{"formula": "AlGaSb2", "sg": "P-4m2", "case": "Pt dopant on an Al site, alloy with an ordered atomic arrangement", "xc": "DD-RSH-CAM", "remark": "this charge state isn't settled", "distance from the Pt atom to its nearest neighbour, Sb (charge +1) [Å]": 2.56, "displacement of the Pt atom from the lattice site (charge +1) [Å]": 0.17}
{"formula": "BiSbTe3", "sg": "P2/m", "case": "interstitial Pt, an ordered alloy", "xc": "HSE06", "distance from the Pt atom to its nearest neighbour, Sb (charge 0) [Å]": 2.53}